Simulation summary

DFT-PBEsol gives Hf1 Mo4 N2 Si1 (P-6m2) a volume of 13.5 Å³/atom.
DFT-PBEsol gives Ru3Pd3Al5Sn (Cmm2) a formation energy per atom of -0.72 eV/atom.
DFT-PBEsol predicts that Co3 Ni4 Ru1 Si4 (P-1) has a formation energy per atom of -0.55 eV/atom.
SevenNet-l3i5 (machine-learned potential) gives Ag1 Si1 U1 (P6_3/mmc) a single-crystal elastic constant C44 of 68.14 GPa, a ν_VRH of 0.317, a polycrystalline longitudinal sound velocity of 4.195 km/s, a transverse wave speed cT in a polycrystalline solid of 2.172 km/s and a Debye temperature (elastic) of 271.5 K.
MACE-MPA-0 (machine-learned potential) gives InPd4NiSn2 (Amm2) (remark: without LO-TO splitting) a highest phonon wavenumber at q = 0 (without LO–TO splitting) of 207 1/cm.
vdW-DF-C09 gives Hf1 Se4 Zr1 (P2/m) a theoretical band gap of 0.42 eV.
LAK gives LaYAl2O6 (Imm2) (at 12 GPa) an electron band mass of 0.72 m_e.
r²SCANh predicts that MgHfN2 (P3m1) (-1.5% biaxial strain in the (11-20) plane) has a theoretical direct gap Eg,dir of 4.421 eV.
mBJ predicts that Pb3Hg2S5 (C2/m) has a hole effective mass (harmonic mean over directions) of 0.579 m_e.
DFT-PBEsol predicts that Ge7 Si2 Sn7 (P3m1) has a volume of 27.4 Å³/atom.
rVV10 gives C2H5Cl (P21/c) a lowest ω_opt(Γ) (< 0 if imaginary) of 26.45 1/cm.
DFT-r2SCAN predicts that Al5 Ni6 Si1 (Cmmm) has a Debye temperature (elastic) of 529.5 K.
PET-OMat-S (machine-learned potential) predicts that Co4 Ge1 Pd4 Si3 (I4mm) has a Hill shear modulus of 55.95 GPa, a VRH Young's modulus of 151.4 GPa, a single-crystal elastic constant C11 of 264.8 GPa, a single-crystal elastic constant C12 of 75.09 GPa, a single-crystal elastic constant C13 of 154.9 GPa and a single-crystal elastic constant C33 of 276.2 GPa.
MEAM (force field) gives CoPd (R-3m) a volume of 13.2 Å³/atom.
DFT-PBEsol predicts that Fe1 In4 (Im-3m) has a near-Fermi-level density of states (DOS, window half-width ≈ 0.2 eV) of 0.900 states/eV per atom.
rev-vdW-DF2 predicts that Br2 I1 V1 (Ama2) (spins up-up-down-down) has an avg. NN distance rNN of 2.579 Å.
DFT-PBEsol predicts that Hg1 Mg3 S3 Se1 (Amm2) has a static dielectric constant κ of 9.1.
MS1 predicts that In5 N2 Sb3 (Imm2) (-1.6% uniaxial strain along [010]) has a near-Fermi-level density of states (DOS, window half-width ≈ 0.2 eV) of 0.231 states/eV per atom.
DFT-HSE06 predicts that In1 Pd3 (Pm-3m) (+3.6% biaxial strain in the (110) plane) has a near-Fermi-level density of states (DOS, window half-width ≈ 0.2 eV) of 0.398 states/eV per atom and an average electron speed at the Fermi level of 6.496 10⁵ m/s.
DFT-r2SCAN gives Au1 Ce4 In2 Pt3 (Amm2) a volume of 23.4 Å³/atom.
DFT-HSE06 gives RhSi2 (Fm-3m) a theoretical band gap of 0.00 eV.
DFT-r2SCAN gives Cl3 Cs2 F2 Zn1 (Amm2) (+1% uniaxial strain along [010]) a volume of 27.5 Å³/atom.
SG4 gives Ge2 Lu2 O5 (P-3m1) a hole effective mass (harmonic mean over directions) of 1.585 m_e and a median optical transition energy E_med of 4.730 eV.
r²SCAN+SOC gives Cr1 Hf2 N4 Zr1 (Pmmm) a near-Fermi-level density of states (DOS, window half-width ≈ 0.2 eV) of 0.305 states/eV per atom, a maximum atom-resolved spin moment of 2.986 μB and a highest atom-resolved orbital moment mL in absolute value of 0.014 μB.
r²SCAN+D4 predicts that Cs2 H2 S1 Se1 (P-1) (at 1.5 GPa) has an electron band mass of 0.47 m_e.
DFT-r2SCAN predicts that NiAs-type zirconium monotelluride (P6_3/mmc) has a near-Fermi-level density of states (DOS, window half-width ≈ 0.2 eV) of 0.360 states/eV per atom, a Hill shear modulus of 58.50 GPa, a VRH Young's modulus of 146.6 GPa, a structural energy difference relative to the P-6m2 form of 82.98 meV/atom, a ν_VRH of 0.253 and a polycrystalline longitudinal sound velocity of 4.845 km/s.
PBEsol+DMFT gives Fe4 Ni5 Pt1 (C2/m) a highest long-lived on-site d-electron moment in the paramagnetic (PM) phase of 2.410 μB and a max. instantaneous d moment of 2.683 μB.
DFT-PBEsol gives SrLaPt2P2 (P-3m1) (+1% biaxial strain in the (0001) plane) a near-Fermi-level density of states (DOS, window half-width ≈ 0.2 eV) of 0.224 states/eV per atom, a strain energy of 3.493 meV/atom and an average in-plane stress (tensile positive) of 2.715 GPa.
rMS-RPBEl predicts that Ag1 Ba1 Co1 Na1 O8 V2 (P3m1) has a near-Fermi-level density of states (DOS, window half-width ≈ 0.4 eV) of 0.183 states/eV per atom, a spin polarization P close to the Fermi level of -99.98 % and a maximum atom-resolved spin moment of 2.622 μB.
r²SCAN+D3(BJ)-ATM gives C9H9ClN2O2 (P-1) (remark: doubtful) an electron band mass of 2.90 m_e.
DFT-PBEsol gives Al5 As8 Ga3 (Cm) (+1.5% uniaxial strain along [001]) a volume of 23.0 Å³/atom.
DFT-r2SCAN gives Ag6 Au3 In2 (C2/m) a bulk modulus of 107 GPa.